amorphous In_14Si_1O_x by r²SCAN (remark: a learned potential made the glass; not checked against measurements; sensitive to soft modes) -> ionic part of the static dielectric constant 11.2